InGaZnO₄ (amorphous, low density, 5.53 g/cm³), In atom (bonded to 6 O; 3.56 Å from the defect) at an O vacancy (charge +2; the missing O was bonded to 3 In; nearest metals In at 2.3 Å, In at 2.4 Å, In at 3.0 Å, Ga at 3.5 Å and In at 3.6 Å) by r²SCAN (remark: such values missed their lab check, which had only other elements; a learned potential made the glass; includes a lasting rearrangement of the glass) -> indium-115 quadrupolar coupling C_Q -197 MHz, ηQ 0.58